Calculated properties

[PBEsol] PbSnSSe in R3m, -2% biaxial strain in the (0001) plane: E_strained − E_unstrained = 5.495 meV/atom, mean biaxial stress (tension positive) = -1.656 GPa